Computed values

Within the study of a defect (r2SCAN+rVV10, against HSE06's band edges, with one trapped carrier's self-interaction removed), In-site Na in zinc-blende indium(III) phosphide is found to have a defect formation energy at mid-gap under the most favorable growth conditions of 2.43 eV.